Co₂YZr(110) (P4/mmm, #123), slab thickness = 6.8 Å
functional: DFT-LDA
remark: doubtful
magnetic moment: 0.0 Bohr magnetons per atom

FrO₄Rb(010) (C2/m, #12), slab thickness = 8.5 Å
functional: HSE06 hybrid DFT
remark: doubtful: it includes the strain energy of another functional's geometry
surface formation energy: 0.0 J m⁻²

OZr₂(001) (P4₂/mnm, #136), slab thickness = 8.1 Å
functional: DFT-LDA
average DOS within approximately ±0.2 eV of the Fermi level: 0.888 states/eV per atom

SSe₃Sn₃, isolated sheet
functional: WC
conduction band minimum below the vacuum level: 4.7 eV

Ga₂In₂N₅Sc (R3m, #160), neutral fluorine interstitial, relative to the pure elements, supercell of 30 atoms
functional: r2SCAN+rVV10
energy of formation: -0.6 eV

TiCu2Al (Fm-3m), Ni substituting for Cu, 1 in 16
functional: optB86b-vdW
remark: doubtful: it includes the strain energy of another functional's geometry
energy of substitution: -0.8 eV

CoPt₃(111) (Pm-3m, #221), slab thickness = 4.4 Å
functional: optB86b-vdW
average DOS within approximately ±0.2 eV of the Fermi level: 1.514 states/eV per atom
spin polarization near the Fermi level: -44.79 %
maximum local spin moment: 2.076 μB

Hf4C2SiGe (P-6m2)
functional: HSE06 hybrid DFT
average DOS within approximately ±0.4 eV of the Fermi level: 0.305 states/eV per atom